Calculated properties

Crystal & Symmetry & Case & Method & Remark & Result \\
\hline
InP & No. 216 & C_In at the In core of the 90° Shockley partial dislocation, Burgers vector 1/6⟨112⟩, line along ⟨110⟩, glide plane (111), core structure: glide set, with the double-period reconstruction, one defect per 16.7 Å of line & HSE06 on r2SCAN geometries & the same calculation in r2SCAN missed its lab check in Si; the core shifts or is rebuilt, so it depends on the defects' spacing & binding energy to the dislocation in charge state 0 (positive = attractive) 1.55 eV \\
GaAs & No. 216 & Ni interstitial at the Ga core of the vacancy-type Frank partial, (111) stacking fault bounded by a 1/3⟨111⟩ partial running along ⟨110⟩, minimum-energy core found, linear defect density 1 per 16.0 Å & r2SCAN & this method missed its lab check in Si & binding energy to the dislocation in charge state 0 (positive = attractive) 0.95 eV \\
SiC & No. 186 & N substituting for Si at the C-core basal-plane 90° Shockley partial, 4H polytype, Burgers vector 1/3⟨1-100⟩, line along ⟨11-20⟩, glide plane (0001), core structure: glide set, with the double-period reconstruction, one defect per 12.3 Å of line & r2SCAN & this method missed its lab check in Si & defect–dislocation binding energy at EF = EV + 0.48 eV, positive for attraction 1.68 eV; defect–dislocation binding energy at EF = EV + 2.4 eV, positive for attraction 1.97 eV \\
Si & No. 227 & Se dopant on the Si lattice site at the Shockley partial with 30° between its line and Burgers vector, Burgers vector 1/6⟨112⟩, line along ⟨110⟩, glide plane (111), core structure: glide set, with its core atoms paired along the line, one defect per 15.4 Å of line & HSE06 on r2SCAN geometries & the same calculation in r2SCAN missed its lab check & binding energy to the dislocation (positive = attractive) for a mid-gap Fermi level, charge state 0 at the core and +1 in the bulk 0.74 eV; binding energy to the dislocation in charge state +1 (positive = attractive) 0.64 eV; binding energy to the dislocation in charge state 0 (positive = attractive) 1.08 eV \\
AlN & No. 186 & As replacing N at a mixed edge–screw threading dislocation with an a+c Burgers vector, 1/3⟨11-23⟩ dislocation on (1-100), line parallel to [0001], energetically preferred core among those found, defect–defect distance along the line 10.0 Å & dielectric-dependent r2SCAN hybrid on r2SCAN geometries & the same calculation in r2SCAN missed its lab check in Si; the core shifts or is rebuilt, so it depends on the defects' spacing; may not be converged with the cell's size & binding energy to the dislocation in charge state 0 (positive = attractive) 3.82 eV \\
Nb & No. 229 & substitutional Ge on the Nb site at the 1/2⟨111⟩ edge dislocation, b = 1/2⟨111⟩, ξ ∥ ⟨112⟩, (110) glide plane, defect repeated periodically every 8.0 Å along the line & r2SCAN on PBEsol geometries & this method missed its lab check in other metals & defect–dislocation interaction energy, with attraction counted as positive 0.58 eV \\